Task: estimate the DFT (r2SCAN) result for Cu5Ga2S7 (space group C2).
Answer: Cu–S nearest-neighbor distance 2.25 Å and Ga–S nearest-neighbor distance 2.28 Å

Q: What does DFT (r2SCAN) give for LaTeO4Cl (space group C2/m)?
A: The Te–O nearest-neighbor distance is 1.80 Å, the La–O nearest-neighbor distance is 2.42 Å and the La–Cl nearest-neighbor distance is 2.86 Å.